Relaxed structures from a DFT study of an extra O atom in amorphous NbN

They can include metastable forms, forms that only their symmetry keeps from distorting, and reference structures, such as a clean host or a free molecule. Many lattices were held, and may come from another functional. Learned potentials proposed many of the starting structures, and made any amorphous part.

A cell of the glass with one added O atom (56 N, 56 Nb and 1 O atoms), relaxed in r2SCAN:
113
Lattice="10.9919 0.13 0.4587 0.132 10.9879 0.2553 0.4631 0.2514 11.1329" pbc="T T T"
N 4.059 0.09 0.311
Nb 0.542 3.498 0.283
N 5.284 3.261 0.407
N 1.456 5.415 0.454
Nb 3.889 7.289 0.633
N 10.09 8.491 0.666
Nb 3.384 4.443 0.791
Nb 8.575 10.122 0.8
N 2.385 2.631 0.879
Nb 10.41 0.949 1.23
Nb 5.735 9.728 1.157
N 2.01 7.991 1.341
N 5.096 5.747 1.386
N 8.346 1.054 1.465
N 8.303 5.766 1.465
Nb 4.49 1.753 1.69
Nb 6.661 4.326 1.761
Nb 0.286 9.164 1.857
N 7.487 8.638 2.008
Nb 3.062 9.765 1.979
N 10.72 2.863 2.424
Nb 1.176 6.025 2.441
N 4.676 8.314 2.37
N 5.87 0.33 2.469
Nb 6.383 6.963 2.532
Nb 9.211 7.516 2.565
N 2.931 0.985 2.78
Nb 9.384 4.532 2.858
Nb 1.781 2.865 2.969
Nb 7.229 1.875 3.202
N 11.158 11.076 3.32
Nb 4.008 5.01 3.514
N 5.806 3.512 3.613
Nb 7.328 9.955 3.618
N 10.808 7.935 3.914
Nb 1.55 0.168 4.022
Nb 10.04 1.712 3.996
N 2.549 6.47 3.983
N 8.291 6.314 4.092
N 3.055 9.597 4.125
N 8.456 0.377 4.178
N 11.096 5.017 4.346
N 5.579 6.234 4.41
Nb 4.596 11.051 4.351
N 8.597 3.154 4.512
N 2.873 3.705 4.545
Nb 4.166 7.869 4.503
Nb 7.181 4.7 4.778
Nb 1.492 8.203 4.758
N 5.792 9.382 4.814
N 0.609 2.034 4.851
Nb 10.077 9.888 4.883
N 6.028 0.966 5.189
Nb 4.861 2.676 5.331
N 8.482 8.759 5.326
Nb 9.719 6.999 5.539
Nb 6.786 7.638 5.53
N 3.332 1.02 5.67
Nb 10.238 3.896 5.741
N 0.903 9.96 5.787
Nb 2.168 5.492 5.896
Nb 7.93 1.323 6.017
Nb 2.101 2.623 6.217
N 0.571 6.86 6.186
O 6.781 3.103 6.432
N 4.823 7.792 6.455
Nb 4.973 5.625 6.572
Nb 10.69 0.696 6.81
N 9.019 5.226 6.769
N 3.954 3.679 6.923
N 0.73 4.119 6.902
Nb 5.869 10.017 6.88
N 9.407 2.31 7.411
Nb 0.539 8.664 7.398
Nb 8.73 9.296 7.439
N 3.118 6.117 7.57
N 6.925 8.277 7.619
N 1.254 1.357 7.68
N 7.428 11.039 7.75
Nb 3.478 8.164 7.925
Nb 3.354 11.186 7.897
Nb 7.84 6.409 7.98
Nb 7.927 3.597 8.242
N 6.23 5.048 8.204
Nb 10.7 5.887 8.267
N 2.027 9.683 8.516
Nb 4.953 3.347 8.65
N 4.813 9.755 8.739
N 10.135 10.27 8.706
Nb 10.867 3.013 8.93
Nb 8.557 0.874 9.034
N 3.782 1.615 9.009
N 0.471 7.313 9.112
N 6.677 2.102 9.236
Nb 2.285 5.8 9.428
Nb 5.541 0.39 9.54
Nb 0.631 11.105 9.479
Nb 6.352 8.528 9.623
N 3.935 4.572 9.825
N 3.368 7.561 9.894
Nb 9.407 8.13 9.899
N 9.063 2.946 9.965
N 11.258 4.841 10.092
N 7.731 6.879 10.105
N 0.746 2.006 10.238
Nb 6.062 5.396 10.324
Nb 1.669 8.662 10.441
N 7.513 10.068 10.453
Nb 8.953 5.101 10.616
Nb 2.842 1.307 10.732
Nb 7.644 2.43 11.292
N 1.686 10.689 11.409
Nb 10.965 6.593 11.603

A cell of the glass after its guest was taken out (56 N and 56 Nb atoms), relaxed in r2SCAN:
112
Lattice="10.9919 0.13 0.4587 0.132 10.9879 0.2553 0.4631 0.2514 11.1329" pbc="T T T"
Nb 0.555 3.509 0.292
N 1.246 10.457 0.3
N 4.119 0.166 0.363
N 5.293 3.267 0.399
N 1.454 5.43 0.443
Nb 3.897 7.306 0.636
N 10.118 8.492 0.665
Nb 3.388 4.473 0.754
Nb 8.594 10.128 0.798
N 2.403 2.651 0.9
Nb 5.757 9.746 1.144
Nb 10.413 0.964 1.227
N 2.021 8.012 1.344
N 5.091 5.754 1.38
N 8.349 5.766 1.437
N 8.337 1.044 1.488
Nb 6.689 4.356 1.703
Nb 4.509 1.905 1.854
Nb 0.3 9.19 1.871
N 7.504 8.658 2.013
Nb 3.082 9.791 1.976
N 10.721 2.857 2.432
Nb 1.184 6.037 2.436
N 4.684 8.342 2.369
N 5.846 0.348 2.52
Nb 6.384 6.991 2.508
Nb 9.23 7.528 2.547
N 2.922 0.991 2.797
Nb 9.43 4.531 2.843
Nb 1.758 2.878 2.979
Nb 7.237 1.889 3.194
N 11.133 11.102 3.33
N 5.727 3.467 3.48
Nb 4.002 5.012 3.53
Nb 7.317 9.954 3.631
N 10.795 7.946 3.916
Nb 1.536 0.154 4.012
Nb 9.999 1.728 4.005
N 2.547 6.493 3.984
N 8.271 6.336 4.061
N 3.05 9.591 4.125
N 8.425 0.386 4.19
N 11.079 5.032 4.348
N 5.553 6.258 4.364
Nb 4.58 11.037 4.396
Nb 4.16 7.875 4.53
N 8.536 3.169 4.571
N 2.814 3.733 4.556
Nb 7.119 4.698 4.569
N 0.598 2.019 4.841
Nb 1.475 8.22 4.751
N 5.796 9.399 4.862
Nb 10.056 9.902 4.889
N 6.033 1.085 5.206
Nb 4.785 2.709 5.263
N 8.467 8.76 5.329
Nb 9.702 6.996 5.53
Nb 6.778 7.616 5.52
N 3.301 0.991 5.678
Nb 10.236 3.903 5.752
N 0.891 9.968 5.791
Nb 2.151 5.495 5.899
Nb 7.914 1.354 6.058
Nb 2.074 2.611 6.215
N 0.562 6.861 6.178
Nb 5.009 5.524 6.541
N 4.832 7.708 6.455
Nb 10.685 0.691 6.828
N 9.059 5.244 6.796
N 3.948 3.628 6.919
N 0.727 4.112 6.897
Nb 5.887 10.004 6.913
N 9.395 2.304 7.41
Nb 0.533 8.659 7.393
Nb 8.732 9.289 7.444
N 3.137 6.085 7.551
N 6.921 8.267 7.618
N 1.256 1.347 7.688
N 7.426 11.029 7.767
Nb 3.493 8.14 7.92
Nb 3.355 11.157 7.892
Nb 7.827 6.396 7.966
N 6.249 4.981 8.181
Nb 7.934 3.573 8.258
Nb 10.699 5.874 8.272
N 2.029 9.665 8.52
Nb 4.961 3.291 8.634
N 10.136 10.263 8.716
N 4.81 9.735 8.753
Nb 10.885 3.001 8.938
Nb 8.569 0.863 9.038
N 3.796 1.563 9.023
N 0.482 7.308 9.106
N 6.682 2.073 9.256
Nb 2.313 5.794 9.423
Nb 0.642 11.1 9.495
Nb 5.554 0.36 9.562
Nb 6.358 8.508 9.632
N 3.94 4.561 9.798
N 3.362 7.556 9.895
Nb 9.407 8.124 9.893
N 9.072 2.921 9.959
N 11.28 4.834 10.082
N 7.737 6.862 10.095
N 0.769 2.013 10.241
Nb 6.057 5.395 10.299
Nb 1.675 8.667 10.445
N 7.55 10.028 10.451
Nb 8.961 5.086 10.588
Nb 2.88 1.305 10.779
Nb 7.64 2.41 11.287
Nb 10.964 6.583 11.591

A cell of the glass after its guest was taken out (56 N and 56 Nb atoms), relaxed in r2SCAN:
112
Lattice="10.9919 0.13 0.4587 0.132 10.9879 0.2553 0.4631 0.2514 11.1329" pbc="T T T"
N 5.259 3.217 0.348
Nb 0.539 3.504 0.251
N 4.063 0.169 0.438
N 1.453 5.457 0.433
Nb 3.371 4.45 0.731
Nb 3.89 7.329 0.697
N 10.155 8.471 0.684
N 2.384 2.633 0.941
Nb 8.609 10.032 0.865
Nb 10.4 0.964 1.209
Nb 5.698 9.693 1.155
N 5.069 5.729 1.329
N 8.353 5.776 1.389
N 2.049 8.041 1.37
N 8.4 1.08 1.459
Nb 6.691 4.367 1.613
Nb 0.33 9.201 1.853
Nb 4.493 2.006 2.021
N 7.482 8.668 2.03
Nb 3.13 9.785 2.082
N 10.7 2.866 2.406
Nb 1.182 6.022 2.437
N 4.683 8.299 2.45
Nb 6.413 6.96 2.485
Nb 9.242 7.517 2.543
N 5.79 0.376 2.734
Nb 9.392 4.544 2.789
N 2.926 0.969 2.882
Nb 1.688 2.924 2.978
Nb 7.279 1.937 3.05
N 11.146 11.124 3.308
N 5.633 3.384 3.359
Nb 3.947 4.993 3.502
Nb 7.321 9.962 3.675
N 10.834 7.877 3.871
Nb 9.958 1.717 3.979
N 2.555 6.484 4.004
Nb 1.518 0.157 4.078
N 8.232 6.299 4.075
N 8.355 0.44 4.233
N 11.137 4.98 4.271
N 5.538 6.226 4.266
N 3.09 9.602 4.25
N 8.543 3.218 4.465
Nb 6.997 4.627 4.476
Nb 4.162 7.84 4.538
N 2.791 3.728 4.582
Nb 4.587 10.995 4.593
Nb 1.493 8.218 4.72
N 0.515 1.992 4.803
Nb 10.108 9.857 4.797
N 5.893 9.44 5.039
Nb 4.757 2.664 5.24
N 8.503 8.734 5.244
Nb 9.748 6.978 5.51
Nb 6.827 7.551 5.47
N 3.136 0.955 5.685
Nb 10.241 3.93 5.761
N 0.858 9.988 5.845
Nb 7.687 1.714 5.926
Nb 2.201 5.487 5.945
N 5.701 1.052 6.026
N 0.615 6.843 6.143
Nb 1.933 2.591 6.169
N 4.894 7.523 6.387
Nb 5.055 5.443 6.541
N 9.125 5.291 6.791
Nb 10.386 0.591 6.867
N 3.92 3.587 6.91
N 0.752 4.149 6.905
Nb 6.313 10.163 6.989
N 9.439 2.466 7.193
N 8.225 11.027 7.335
Nb 0.714 8.594 7.4
Nb 8.893 9.028 7.398
Nb 3.125 0.203 7.627
N 1.091 1.289 7.615
N 3.225 6.105 7.557
N 6.973 8.227 7.628
Nb 3.623 8.146 7.878
Nb 7.807 6.342 7.96
Nb 7.937 3.524 8.234
N 6.247 4.938 8.163
Nb 10.709 5.896 8.265
N 4.891 9.949 8.526
Nb 4.915 3.311 8.631
N 2.082 9.688 8.576
N 10.225 10.088 8.743
N 6.622 2.009 8.938
Nb 10.814 2.985 8.909
N 3.736 1.542 9.037
Nb 8.448 0.456 9.126
N 0.503 7.295 9.169
Nb 2.358 5.974 9.451
Nb 0.613 11.075 9.503
Nb 5.488 0.365 9.641
Nb 6.091 8.416 9.593
N 3.939 4.591 9.809
N 9.033 2.755 9.886
N 3.792 7.747 9.86
Nb 9.402 8.088 9.92
N 7.707 6.895 10.039
N 11.239 4.793 10.062
N 0.729 2.007 10.2
Nb 6.05 5.385 10.265
Nb 1.799 8.585 10.39
Nb 8.955 5.043 10.543
Nb 2.842 1.293 10.812
N 7.4 11.294 11.111
Nb 7.512 2.379 11.167
N 1.687 10.718 11.415
Nb 10.932 6.566 11.59

A cell of the glass after its guest was taken out (56 N and 56 Nb atoms), relaxed in r2SCAN:
112
Lattice="10.9919 0.13 0.4587 0.132 10.9879 0.2553 0.4631 0.2514 11.1329" pbc="T T T"
N 4.165 0.162 0.322
Nb 0.593 3.507 0.3
N 1.342 10.451 0.327
N 5.287 3.26 0.397
N 1.482 5.45 0.449
Nb 3.812 7.263 0.721
N 10.138 8.46 0.659
Nb 3.402 4.437 0.754
Nb 8.638 10.063 0.849
N 2.442 2.608 0.895
Nb 5.747 9.739 1.115
Nb 10.453 0.963 1.258
N 8.462 1.187 1.418
N 5.082 5.722 1.385
N 8.407 5.732 1.406
N 1.977 8.001 1.374
Nb 6.724 4.384 1.66
N 7.497 8.605 1.939
Nb 0.285 9.182 1.853
Nb 3.094 9.81 1.915
Nb 4.547 1.988 1.975
N 4.683 8.305 2.341
Nb 1.157 6.036 2.438
N 10.771 2.852 2.451
Nb 6.373 6.976 2.497
Nb 9.23 7.499 2.547
N 5.88 0.389 2.658
N 2.937 0.952 2.794
Nb 9.454 4.527 2.844
Nb 1.784 2.835 2.97
Nb 7.338 1.914 3.065
N 5.708 3.358 3.41
N 11.13 11.064 3.372
Nb 3.981 4.995 3.519
Nb 7.361 9.9 3.613
N 10.796 7.954 3.905
Nb 10.006 1.72 4.026
N 2.546 6.494 3.961
N 3.009 9.55 4.049
Nb 1.553 0.165 4.057
N 8.259 6.279 4.059
N 8.391 0.399 4.173
N 5.531 6.235 4.342
N 11.05 5.069 4.382
Nb 4.563 10.956 4.399
Nb 7.081 4.627 4.508
Nb 4.141 7.87 4.541
N 8.54 3.141 4.557
N 2.803 3.732 4.556
Nb 1.458 8.199 4.759
N 5.8 9.329 4.788
N 0.571 2.03 4.857
Nb 10.048 9.904 4.937
Nb 4.767 2.62 5.221
N 8.473 8.726 5.328
Nb 9.709 6.966 5.512
Nb 6.8 7.563 5.493
N 3.209 0.936 5.624
N 5.835 0.932 5.618
Nb 10.216 3.921 5.791
N 0.911 9.96 5.819
Nb 2.137 5.524 5.881
Nb 7.845 1.209 6.077
Nb 2.044 2.61 6.191
N 0.54 6.887 6.2
N 4.865 7.681 6.425
Nb 5.01 5.497 6.505
N 9.066 5.252 6.809
Nb 5.867 9.951 6.845
Nb 10.684 0.678 6.863
N 3.982 3.568 6.878
N 0.745 4.13 6.901
N 9.427 2.333 7.343
Nb 0.464 8.672 7.417
N 3.141 6.061 7.529
Nb 8.623 9.368 7.466
N 1.272 1.356 7.701
N 6.909 8.245 7.657
Nb 3.496 8.126 7.889
Nb 3.298 11.138 7.862
Nb 7.809 6.399 7.961
N 7.331 10.996 8.018
Nb 7.989 3.619 8.188
N 6.248 4.968 8.153
Nb 10.694 5.88 8.293
N 2.011 9.639 8.495
Nb 4.907 3.335 8.625
N 4.746 9.804 8.712
N 10.113 10.234 8.777
Nb 8.63 0.952 9
N 3.929 1.481 8.965
Nb 10.92 3.015 8.958
N 6.654 2.233 9.112
N 0.509 7.303 9.111
Nb 5.728 0.312 9.405
Nb 2.327 5.883 9.443
Nb 0.682 11.116 9.52
Nb 5.973 8.285 9.593
N 3.952 4.599 9.803
N 9.061 2.918 9.913
N 3.613 7.62 9.877
Nb 9.371 8.1 9.924
N 11.278 4.825 10.098
N 7.707 6.919 10.073
N 0.788 2.018 10.248
Nb 6.072 5.42 10.269
Nb 1.73 8.617 10.406
Nb 8.949 5.053 10.563
Nb 2.974 1.271 10.752
N 7.562 11.269 10.956
Nb 7.523 2.416 11.193
Nb 10.969 6.561 11.585

A cell of the glass with one added O atom (56 N, 56 Nb and 1 O atoms), relaxed in r2SCAN:
113
Lattice="10.9919 0.13 0.4587 0.132 10.9879 0.2553 0.4631 0.2514 11.1329" pbc="T T T"
Nb 0.534 3.483 0.277
N 1.263 10.433 0.295
N 4.137 0.194 0.364
N 5.275 3.248 0.403
N 1.446 5.409 0.429
Nb 3.896 7.292 0.623
Nb 3.38 4.438 0.741
N 10.086 8.464 0.677
Nb 8.574 10.092 0.779
N 2.379 2.631 0.913
Nb 10.415 0.936 1.224
Nb 5.733 9.733 1.165
N 2.015 7.988 1.342
N 8.358 1.054 1.37
N 5.077 5.73 1.359
N 8.331 5.756 1.433
Nb 6.671 4.329 1.69
Nb 0.283 9.148 1.847
Nb 4.528 1.908 1.899
N 7.489 8.636 1.997
Nb 3.075 9.785 1.956
N 10.719 2.844 2.425
Nb 1.177 6.007 2.425
N 4.673 8.305 2.368
Nb 6.374 6.965 2.492
N 5.86 0.369 2.6
Nb 9.206 7.491 2.563
N 2.924 0.975 2.806
Nb 9.381 4.513 2.839
Nb 1.74 2.861 2.971
Nb 7.327 1.896 3.058
N 11.132 11.056 3.317
N 5.732 3.358 3.494
Nb 4.001 4.967 3.506
Nb 7.315 9.912 3.625
N 10.803 7.911 3.901
Nb 1.523 0.142 4.011
Nb 10.023 1.682 4.005
N 2.541 6.437 3.977
N 8.285 6.235 4.103
N 3.023 9.555 4.088
N 8.402 0.381 4.178
N 11.112 4.984 4.331
N 5.551 6.209 4.346
Nb 4.537 10.977 4.39
N 8.59 3.155 4.471
N 2.848 3.681 4.537
Nb 4.147 7.827 4.509
Nb 7.075 4.611 4.693
N 0.586 2.004 4.847
Nb 1.478 8.171 4.752
N 5.787 9.35 4.84
Nb 10.061 9.865 4.869
O 5.936 0.829 5.339
Nb 4.819 2.624 5.346
N 8.464 8.729 5.304
Nb 9.716 6.971 5.523
Nb 6.781 7.571 5.486
N 3.321 0.978 5.691
Nb 10.241 3.885 5.741
N 0.897 9.939 5.778
Nb 2.178 5.451 5.888
Nb 7.912 1.39 6.022
Nb 2.061 2.584 6.201
N 0.574 6.842 6.178
N 6.625 3.077 6.436
N 4.837 7.727 6.446
Nb 4.963 5.558 6.531
Nb 10.67 0.662 6.817
N 9.054 5.217 6.788
N 3.867 3.693 6.877
N 0.723 4.098 6.893
Nb 5.855 9.927 6.916
N 9.406 2.307 7.371
Nb 0.542 8.649 7.395
Nb 8.735 9.263 7.415
N 3.113 6.109 7.554
N 6.925 8.238 7.612
N 1.245 1.329 7.677
N 7.445 11.007 7.682
Nb 3.488 8.146 7.915
Nb 3.345 11.161 7.917
Nb 7.866 6.401 7.985
Nb 7.881 3.6 8.158
N 6.198 5.095 8.199
Nb 10.718 5.884 8.267
Nb 4.991 3.29 8.535
N 2.024 9.66 8.518
N 10.125 10.234 8.707
N 4.807 9.72 8.77
Nb 10.857 2.991 8.919
Nb 8.565 0.87 8.967
N 3.778 1.61 9.021
N 0.481 7.305 9.123
N 6.666 2.039 9.218
Nb 2.323 5.751 9.417
Nb 0.637 11.091 9.487
Nb 5.511 0.371 9.556
Nb 6.365 8.509 9.634
N 3.954 4.527 9.769
N 9.037 2.947 9.906
N 3.348 7.53 9.885
Nb 9.414 8.142 9.887
N 11.271 4.82 10.072
N 7.738 6.87 10.097
N 0.751 1.994 10.228
Nb 6.045 5.375 10.285
Nb 1.667 8.643 10.44
N 7.522 10.045 10.44
Nb 8.944 5.072 10.582
Nb 2.876 1.307 10.772
Nb 7.611 2.428 11.227
Nb 10.947 6.563 11.587
